bare Ru(0001) versus amorphous Si3N4 with 4.3 NH2 and 4.3 NH per nm², initial uptake of MoF6 with no inhibitor, precursor at 10 Pa
functional: transition-state theory on rev-vdW-DF2//r2SCAN+rVV10 (no better than guessing on published processes)
remark: this method missed its lab check on sticking probabilities; first steps on ideal surfaces, not a film's selectivity; one patch of a glass that a learned potential made; the slab has a lower form; this approach missed its lab check on selectivity
log10(R_Ru(0001)/R_Si₃N₄) for uptake at 250 °C: 2.2